Y2Ru4BCP2 (space group C2/m, #12) was studied in r2SCAN, where its ρ equals 7.494 g/cm3, its avg. NN distance r_NN equals 2.138 Å, its a-axis lattice constant equals 10.96 Å, its unit-cell edge length b equals 3.823 Å, its cell length c equals 7.052 Å and its lattice angle β of the conventional cell equals 90.57 °.

Mn2Co8Al5In (space group P2/m, #10) was studied in r2SCAN, where its ρ equals 7.240 g/cm3, its avg. NN distance r_NN equals 2.441 Å, its a-axis lattice constant equals 7.055 Å, its unit-cell edge length b equals 4.050 Å, its cell length c equals 7.082 Å and its lattice angle β of the conventional cell equals 109.6 °.

kesterite CuAgZnSnS4 was studied in r2SCAN, where its ρ equals 4.712 g/cm3, its avg. NN distance r_NN equals 2.349 Å, its a-axis lattice constant equals 5.504 Å, its cell length c equals 11.26 Å, its average distance from Cu to its 4 nearest neighbors equals 2.294 Å and its average distance from Ag to its 4 nearest neighbors equals 2.523 Å.

La3Ag2NiGa3 (space group P-62m, #189) was studied in r2SCAN, where its ρ equals 7.400 g/cm3, its avg. NN distance r_NN equals 2.815 Å, its a-axis lattice constant equals 7.416 Å, its cell length c equals 4.242 Å and its average distance from Ga to its 12 nearest neighbors equals 3.102 Å.

Li2TlI2Cl (space group I-42m, #121) was studied in HSE06, where its ρ equals 4.450 g/cm3, its avg. NN distance r_NN equals 2.695 Å, its a-axis lattice constant equals 6.011 Å, its cell length c equals 20.96 Å, its average distance from I to its 2 nearest neighbors equals 2.824 Å and its average distance from Cl to its 2 nearest neighbors equals 2.323 Å.

Within PBEsol, K2O6ICl (space group Pm, #6) is found to have a ρ of 3.065 g/cm3, an avg. NN distance r_NN of 1.881 Å, an a-axis lattice constant of 4.407 Å, a unit-cell edge length b of 6.028 Å, a cell length c of 7.194 Å and a lattice angle β of the conventional cell of 107.5 °.

Within HSE06+D3, Sb2SeS3 (space group Cm, #8) is found to have a ρ of 4.620 g/cm3, an avg. NN distance r_NN of 2.364 Å, an a-axis lattice constant of 15.55 Å, a unit-cell edge length b of 3.932 Å, a cell length c of 11.89 Å and a lattice angle β of the conventional cell of 124.1 °.

Within r2SCAN, MgNi5AsP (space group C2/c) is found to have a ρ of 6.962 g/cm3, an avg. NN distance r_NN of 2.271 Å, an a-axis lattice constant of 7.402 Å, a unit-cell edge length b of 8.904 Å, a cell length c of 6.984 Å and a lattice angle β of the conventional cell of 118.6 °.

Within r2SCAN, Pt4Ni3PdGe4 (space group I-42m, #121) is found to have a ρ of 13.29 g/cm3, an avg. NN distance r_NN of 2.398 Å, an a-axis lattice constant of 5.212 Å, a cell length c of 12.45 Å, an average distance from Ni to its 12 nearest neighbors of 2.633 Å and an average distance from Pd to its 12 nearest neighbors of 2.664 Å.

W3SiO8 (space group Immm) was studied in r2SCAN, where its ρ equals 9.593 g/cm3, its avg. NN distance r_NN equals 1.857 Å, its a-axis lattice constant equals 5.839 Å, its unit-cell edge length b equals 6.310 Å, its cell length c equals 6.649 Å and its average distance from Si to its 6 nearest neighbors equals 1.764 Å.

AlB3PSbAs2 (space group Cm, #8) was studied in r2SCAN, where its ρ equals 4.542 g/cm3, its avg. NN distance r_NN equals 2.129 Å, its a-axis lattice constant equals 11.83 Å, its unit-cell edge length b equals 7.097 Å, its cell length c equals 8.634 Å and its lattice angle β of the conventional cell equals 133.1 °.

Within r²SCAN+D3(BJ), Tl3Al2GaSe4Te2 (space group Cm, #8) is found to have a ρ of 6.051 g/cm3, an avg. NN distance r_NN of 2.545 Å, an a-axis lattice constant of 17.07 Å, a unit-cell edge length b of 4.036 Å, a cell length c of 12.55 Å and a lattice angle β of the conventional cell of 123.9 °.